oxidative attack of HO2⁻ on the Si–Si bond of the Si(SiH3)2F–SiH3 cluster model of Si in water, microsolvated by 3 additional H2O, c(etchant) = 1 mol/L, oxidation in multiple steps by DLPNO-CCSD(T)/CBS//B3LYP-D4 plus ωB97M-V/SMD solvation (remark: this method missed its lab check) → ΔGRC relative to isolated reactants (T = 25 °C) 27.9 kJ mol⁻¹, ΔG of the first intermediate (adduct) vs. separated reactants at 25 °C 25.7 kJ mol⁻¹, Gibbs energy of the second transition state relative to the separated reactants (Si-O forms and Si-O breaks, 25 °C) 30.5 kJ/mol, Gibbs energy of the second intermediate relative to the separated reactants (with the bond whole, 25 °C) 19.7 kJ/mol, Gibbs energy of the third transition state relative to the separated reactants (Si-O forms and Si-O breaks, 25 °C) 23.4 kJ/mol, ΔG(separated reactants → adduct IM3) at 25 °C -22.5 kJ mol⁻¹
aqueous cleavage of the Si-H bond of Si(SiH3)3-H (a cluster model of silicon) by HF with acetic acid, reactants plus 3 explicit H2O, preformed etchant complex conc. 1 M, direct non-adduct route by r²SCAN-D4/SMD//B3LYP-D4 (remark: this method missed its lab check) → ΔGRC relative to isolated reactants (T = 25 °C) 26.2 kJ mol⁻¹, free energy barrier measured from the isolated reactants at 25 °C for forming Si–F and breaking Si–H with 5 H transfers 81.1 kJ mol⁻¹, ΔG(separated reactants → product complex) at 25 °C -13.5 kJ mol⁻¹
the aqueous cleavage of the Si-Si bond of SiH2(OH)-Si(OH)3 (a cluster model of silicon) by water, 3 further explicit waters, in pure water, associative path by r²SCAN-D4/SMD//B3LYP-D4 (remark: this method missed its lab check) → ΔGRC relative to isolated reactants (T = 25 °C) -3.7 kJ mol⁻¹, Gibbs free energy of the first transition state (Si-O bond formation and H transfer) relative to the separated reactants at 25 °C 76.7 kJ mol⁻¹, ΔG of the first intermediate (adduct) vs. separated reactants at 25 °C 74.3 kJ mol⁻¹, free energy of the second transition state (Si–Si bond breaking) with respect to the isolated reactants at 25 °C 109.9 kJ mol⁻¹, Gibbs free energy of the second intermediate (bond cleaved, new group on the central atom) relative to the separated reactants at 25 °C 79.5 kJ mol⁻¹, TS3 Gibbs energy vs. free reactants (3 H transfers, 25 °C) 67.9 kJ mol⁻¹
breaking of the Si-N bond by F⁻(aq) in silicon nitride modeled as the cluster SiF3-NHSiH3, associative attack at 1 molar etchant, with 3 more water molecules included explicitly by r²SCAN-D4/SMD//B3LYP-D4 (remark: this method missed its lab check) → ΔGRC relative to isolated reactants (T = 25 °C) 16.4 kJ mol⁻¹, ΔG of the first intermediate (adduct) vs. separated reactants at 25 °C -33.4 kJ mol⁻¹, relative free energy of TS2 at 25 °C (Si-O bond formation, separated reactants taken as zero) 0.0 kJ mol⁻¹, G_rel of intermediate 2 (adduct, 25 °C, reference: reactants at infinite separation) -4.5 kJ mol⁻¹, TS3 Gibbs energy vs. free reactants (2 H transfers, 25 °C) 0.6 kJ mol⁻¹, ΔG(separated reactants → adduct IM3) at 25 °C -54.3 kJ mol⁻¹
aqueous cleavage of the Si-Sb bond of SiH2(OH)-SbH2 (a cluster model of antimony-doped silicon) by F⁻, associative attack at 1 molar etchant, with 3 more water molecules included explicitly by DLPNO-CCSD(T)/CBS//B3LYP-D4 plus ωB97M-V/SMD solvation (remark: this method missed its lab check) → ΔGRC relative to isolated reactants (T = 25 °C) 23.9 kJ mol⁻¹, G_rel of the 1st TS (forming Si–F bond, 25 °C, zero at separated reactants) 47.8 kJ mol⁻¹, ΔG of the first intermediate (adduct) vs. separated reactants at 25 °C 15.2 kJ mol⁻¹, Gibbs energy of the Si–Sb cleavage transition state (TS2) at 25 °C measured from the reactants at infinite separation 25.7 kJ mol⁻¹, Gibbs free energy of the second intermediate (bond cleaved, new group on the central atom) relative to the separated reactants at 25 °C 5.2 kJ mol⁻¹, relative Gibbs energy of the third transition state (hydrogen transfer, 25 °C, separated reactants = 0) 21.6 kJ mol⁻¹
the aqueous cleavage of the Si-C bond of Si(OSiH3)2(OH)-CH3 (a cluster model of a low-k organosilicate) by water, 3 further explicit waters, in pure water, associative path by PBE0-D3(BJ)/SMD//B3LYP-D4 (remark: this method missed its lab check) → ΔGRC relative to isolated reactants (T = 25 °C) 12.2 kJ mol⁻¹, free energy of TS1 with respect to the isolated reactants at 25 °C (Si–O formation with 2 H transfers) 105.6 kJ mol⁻¹, Gibbs energy of the addition intermediate at 25 °C measured from the isolated reactants 106.2 kJ mol⁻¹, ΔG‡(TS2) with respect to the separated reactants for Si–C scission with H transfer at 25 °C 199.6 kJ mol⁻¹, ΔG(separated reactants → product complex) at 25 °C -65.6 kJ mol⁻¹
Si–N bond-breaking reaction between H3PO4 and Si(OH)3-NH2 (silicon nitride in the cluster approximation) under aqueous conditions, associative attack at 1 molar etchant, with 3 more water molecules included explicitly by r²SCAN-D4/SMD//B3LYP-D4 (remark: this method missed its lab check) → ΔGRC relative to isolated reactants (T = 25 °C) -15.0 kJ mol⁻¹, G_rel of the 1st TS (forming Si–O bond, 25 °C, zero at separated reactants) -9.3 kJ mol⁻¹, Gibbs energy of the addition intermediate at 25 °C measured from the isolated reactants -39.1 kJ mol⁻¹, Gibbs energy of the Si–N cleavage transition state (TS2) at 25 °C measured from the reactants at infinite separation -13.6 kJ mol⁻¹, ΔG(separated reactants → product complex) at 25 °C -80.4 kJ mol⁻¹
H2O2-mediated Si–O bond scission in the SiO2 model cluster Si(OH)2F-OSiH3 in water without cleavage of the etchant's O–O bond, associative attack at 1 molar etchant, with 3 more water molecules included explicitly by ωB97M-V/SMD//B3LYP-D4 (remark: this method missed its lab check) → ΔGRC relative to isolated reactants (T = 25 °C) 17.3 kJ mol⁻¹, ΔG of the first intermediate (adduct) vs. separated reactants at 25 °C 58.5 kJ mol⁻¹, Gibbs energy ΔG of transition state 2 (transfer of hydrogen) relative to the infinitely separated reactants at 25 °C 77.6 kJ mol⁻¹, G_rel of intermediate 2 (adduct, 25 °C, reference: reactants at infinite separation) 72.5 kJ mol⁻¹, ΔG(separated reactants → Si-O cleavage TS3) at 25 °C 76.1 kJ mol⁻¹, ΔG(separated reactants → product complex) at 25 °C 48.3 kJ mol⁻¹
NH3-aided breaking of the Si-Si bond by H2O under aqueous conditions in silicon modeled as the cluster Si(SiH3)F2-SiH3, associative attack at 1 molar etchant, with 3 more water molecules included explicitly by ωB97M-V/SMD//B3LYP-D4 (remark: this method missed its lab check) → ΔGRC relative to isolated reactants (T = 25 °C) 17.2 kJ mol⁻¹, free energy of TS1 with respect to the isolated reactants at 25 °C (Si–O formation with 2 H transfers) 33.5 kJ mol⁻¹, Gibbs energy of the addition intermediate at 25 °C measured from the isolated reactants -20.1 kJ mol⁻¹, relative Gibbs free energy of transition state 2 at 25 °C (Si–Si bond cleavage and H transfer, separated reactants taken as zero) 25.4 kJ mol⁻¹, ΔG(separated reactants → product complex) at 25 °C -134.1 kJ mol⁻¹
oxidation of the Si–Ge linkage in the SiGe model compound SiH(GeH3)2–GeH3 with AcOOH in H2O, microsolvated by 3 additional H2O, c(etchant) = 1 mol/L, oxidation in multiple steps by LC-ωPBE-D3(BJ)/SMD//B3LYP-D4 (remark: this method missed its lab check) → ΔGRC relative to isolated reactants (T = 25 °C) 19.9 kJ mol⁻¹, free energy of TS1 with respect to the isolated reactants at 25 °C (Si–O formation with 2 H transfers) 101.4 kJ mol⁻¹, Gibbs energy of the addition intermediate at 25 °C measured from the isolated reactants 101.1 kJ mol⁻¹, Gibbs energy of the second transition state relative to the separated reactants (Ge-O forms, Si-Ge breaks, O-O breaks and 2 H transfers, 25 °C) 141.7 kJ/mol, ΔG(separated reactants → product complex) at 25 °C -386.0 kJ mol⁻¹
the aqueous cleavage of the Si-Ge bond of SiF3-GeH3 (a cluster model of SiGe) by HF, 3 further explicit waters, etchant at 1 mol/L, associative path by ωB97M-V/C-PCM//B3LYP-D4 (remark: this method missed its lab check) → ΔGRC relative to isolated reactants (T = 25 °C) 31.9 kJ mol⁻¹, free energy of TS1 with respect to the isolated reactants at 25 °C (Si–F formation with 2 H transfers) 46.5 kJ mol⁻¹, ΔG of the first intermediate (adduct) vs. separated reactants at 25 °C 20.9 kJ mol⁻¹, Gibbs energy of the Si–Ge cleavage transition state (TS2) at 25 °C measured from the reactants at infinite separation 95.6 kJ mol⁻¹, Gibbs free energy of the second intermediate (bond cleaved, new group on the central atom) relative to the separated reactants at 25 °C 74.1 kJ mol⁻¹, Gibbs free energy at 25 °C of the 3rd activated complex (Si-O bond making plus 2 hydrogen transfers) minus that of the isolated reactants 84.4 kJ mol⁻¹
aqueous cleavage of the Si-O bond of Si(OCH3)2(CH2OC(O)(CH2CH2CH3))-OCH3 by acid hydrolysis with H3O⁺, associative attack at 1 molar etchant, with 3 more water molecules included explicitly by PBE0-D3(BJ)/SMD//B3LYP-D4 (remark: this method missed its lab check; probably too high, as the hydronium must stay beside the bond) → ΔGRC relative to isolated reactants (T = 25 °C) 16.1 kJ mol⁻¹, Gibbs free energy of the first transition state (Si-O bond formation and H transfer) relative to the separated reactants at 25 °C 64.7 kJ mol⁻¹, ΔG of the first intermediate (adduct) vs. separated reactants at 25 °C 62.7 kJ mol⁻¹, G_rel of intermediate 2 (adduct, 25 °C, reference: reactants at infinite separation) 62.1 kJ mol⁻¹, free-energy change from the separated reactants to the second transition state (Si–O bond scission accompanied by hydrogen transfer) at 25 °C 69.8 kJ mol⁻¹, ΔG(separated reactants → product complex) at 25 °C 23.8 kJ mol⁻¹
aqueous reaction of HF with [Ga(OH)3-NH2]⁻, a cluster representing GaN in base, to break the Ga-N bond, explicit solvation by 3 further H2O, 1 mol dm⁻³ etchant, mechanism in which the metal first coordinates the new ligand by PBE0-D3(BJ)/SMD//B3LYP-D4 (remark: this method missed its lab check; includes the metal's uptake of water; the metal may hold too few waters) → ΔGRC relative to isolated reactants (T = 25 °C) -64.5 kJ mol⁻¹, G_rel of the 1st TS (forming Ga–F bond, 25 °C, zero at separated reactants) -48.2 kJ mol⁻¹, intermediate free energy referenced to the free reactants (bond not yet broken, entering group other than water bonded to the metal, 25 °C) -73.0 kJ mol⁻¹, Gibbs energy of the Ga–N cleavage transition state (TS2) at 25 °C measured from the reactants at infinite separation -57.7 kJ mol⁻¹, ΔG(separated reactants → product complex) at 25 °C -65.7 kJ mol⁻¹
the aqueous cleavage of the Si-Si bond of Si(OH)-Si at a corner of a ten-atom cage cut from silicon and capped with H, as on a (111) face (a cluster model of silicon) by F⁻, 3 further explicit waters, etchant at 1 mol/L, associative path by LC-ωPBE-D3(BJ)/SMD//B3LYP-D4 (remark: this method missed its lab check) → ΔGRC relative to isolated reactants (T = 25 °C) 21.2 kJ mol⁻¹, G_rel of the 1st TS (forming Si–F bond, 25 °C, zero at separated reactants) 54.2 kJ mol⁻¹, ΔG of the first intermediate (adduct) vs. separated reactants at 25 °C 48.5 kJ mol⁻¹, Gibbs free energy of the second intermediate (bond cleaved, new group on the central atom) relative to the separated reactants at 25 °C 75.8 kJ mol⁻¹, relative Gibbs energy of the third transition state (hydrogen transfer, 25 °C, separated reactants = 0) 90.7 kJ mol⁻¹, ΔG(separated reactants → product complex) at 25 °C -27.0 kJ mol⁻¹
Si–O bond scission in aqueous Si(OH)3-OSi(OH)3, a molecular model of SiO2, by H2O with the aid of H3PO4, associative attack at 1 molar etchant, with 3 more water molecules included explicitly by r²SCAN-D4/SMD//B3LYP-D4 (remark: this method missed its lab check) → ΔGRC relative to isolated reactants (T = 25 °C) -12.7 kJ mol⁻¹, G_rel of the 1st TS (forming Si–O bond, 25 °C, zero at separated reactants) 51.8 kJ mol⁻¹, ΔG of the first intermediate (adduct) vs. separated reactants at 25 °C 44.9 kJ mol⁻¹, ΔG of TS3 vs. separated reactants (Si-O bond breaking, 2 H transfers, 25 °C) 77.5 kJ mol⁻¹, ΔG(separated reactants → product complex) at 25 °C 3.2 kJ mol⁻¹
the aqueous cleavage of the Ga-P bond of Ga(OH)2(H2O)-PH2 (a cluster model of GaP) by acid hydrolysis with H3O⁺, 4 further explicit waters, etchant at 1 mol/L, hydrolysis by r²SCAN-D4/SMD//B3LYP-D4 (remark: this method missed its lab check; includes the metal's uptake of water; the metal may hold too few waters) → ΔGRC relative to isolated reactants (T = 25 °C) -29.2 kJ mol⁻¹, TS1 Gibbs energy minus the sum of the isolated reactant Gibbs energies (H transfer, T = 25 °C) 24.9 kJ mol⁻¹, Gibbs free energy of the intermediate (bond intact, no new ligand other than water on the metal) relative to the separated reactants at 25 °C -6.8 kJ mol⁻¹, ΔG(separated reactants → product complex) at 25 °C -24.1 kJ mol⁻¹